{"formula": "2-atom Bi cluster on θ-TaN(0001) terminated by one monolayer of NH in the next N positions", "case": "most stable isomer lying flat on the surface", "xc": "GGA-PBEsol", "remark": "an idealized termination", "d_min(Bi-Bi) in the cluster [Å]": 2.66, "min. distance to a surface hydrogen atom [Å]": 2.71, "cluster net charge from Bader analysis [e]": -0.09, "net Hirshfeld spin moment of the cluster [μ_B]": 0.0, "adhesion energy from a single-point free-cluster reference at the supported geometry (positive if bound) [eV]": 0.31}